DFT results

TaMoS2Se2 [P-6m2] | DFT-LDA (remark: doubtful: it includes the strain energy of another functional's geometry) | ΔEf -0.98 eV/atom
uranium palladium silicide (UPd2Si2) [I4/mmm], +2.4% biaxial strain in the (001) plane | DFT-LDA | net magnetic moment μ 0.00 μB per atom
lutetium indium gallium nitride (Lu4InGaN2) [P-6m2] | HSE06 hybrid DFT | calculated E_gap 0.00 eV
LaIBr [P2_1/m] | DFT-LDA | D(E) averaged from about 0.2 eV below to about 0.2 eV above EF 0.775 states/eV per atom
sodium uranium oxide (Na4UO5) [I4/m], +2.25% uniaxial strain along [001] | r2SCAN meta-GGA (remark: without LO-TO splitting) | highest-frequency Γ mode without LO–TO splitting 680 cm⁻¹
Pt2Nb2GeSi [Pmc2_1] | PET-OMat-S (machine-learned potential) (remark: without LO-TO splitting) | highest-frequency Γ mode without LO–TO splitting 404 cm⁻¹
Fe2Ni [Immm], +2% biaxial strain in the (010) plane | DFT (PBEsol) | d_max from Ni to its first coordination shell 2.662 Å | lattice strain Δd/d0 of the (010) planes -3.034 %
Ga4In2AsPSb4 [Cm] | r2SCAN meta-GGA | avg. NN distance at the Ga site (4 neighbors) 2.621 Å
rubidium sodium vanadium oxide (RbNa2VO4) [I-42m], on the lattice of KNa2VO4 | DFT (PBEsol) | calculated Eg^dir 3.843 eV
lithium tungsten oxide (Li6WO6) [R-3] | r2SCAN meta-GGA | static dielectric constant κ 14.9
sodium lithium iron hydride (Na2LiFeH6) [Fm-3m] | DFT (PBEsol) | density 2.174 g/cm³ | average nearest-neighbour interatomic distance 1.805 Å | lattice constant a 7.052 Å | avg. NN distance at the Fe site (6 neighbors) 1.588 Å
Ru-Cu-Al compound Ru2Cu7Al3 [I-4m2], +3% biaxial strain in the (001) plane | BEEF-vdW | net magnetic moment μ 0.00 μB per atom